## HfO2 (amorphous, 6.7 surface F per nm²), surface Hf atom (bonded to 5 O and F, and to N of the adsorbate; 3.4 Å below the adsorbate-free surface's top heavy atom) beside intact adsorbed trisilylamine, surface coverage 0.84 nm⁻²
HSE06 ΔSCF on r2SCAN+rVV10 geometries results
remark: its lab check passed, but had no case like this; one small patch, and a learned potential made the glass; the surface is metastable, as it has a lower form; less sure for a transition metal in a compound
ΔBE(Hf 4f7/2) vs. the substrate peak: 0.51 eV